formula  space group  system  method  remark  result
BN  P63/mmc  started as NiAs type  PET-OMat-S (machine-learned potential)  doubtful: it includes the strain energy of another functional's geometry  total energy with respect to the P6̄m2 structure 1858 meV per atom
trigonal TaRuCN  P3m1  -  SevenNet-0 (machine-learned potential)  doubtful: it relaxed to a cell whose proportions differ from the given one's by over 8%  ΔHf -0.19 eV/atom